Computed values

Within HSE06 on r2SCAN geometries, an In atom (bonded to 6 O at 2.06 to 2.63 Å) in a-In-Zn-O (cation ratio In:Zn = 5:1) (undefected host, quenched structure no. 3) (remark: such values missed their lab check, which had only other elements; a learned potential made the glass) is found to have a QCC C_Q for In-115 of 249 MHz.